Simulation summary

## ZrGeTiSiO$_8$ in I$\bar{4}$m2, at 10 gigapascals
MACE-MPA-0 (machine-learned potential) results
volume: 10.8 Å³/atom